Calculated properties

acetic acid adsorbed on amorphous SiO2 with 4.1 OH per nm², coverage 0.69 per nm², intact by r2SCAN+rVV10 (remark: this method missed its lab check; one small patch, and a learned potential made the glass; the surface is metastable, as it has a lower form) => binding energy to the surface (negative if bound) -1.10 eV